Computed values

| Formula | Method | Valence-band offset (film minus the substrate) [eV] | Conduction-band offset (film minus the substrate) [eV] |
|---|---|---|---|
| F-43m BeSe(110) on I41/a BaWO4(101), fit 3 | r2SCAN+rVV10 with HSE06 band edges | 2.52 | -0.362 |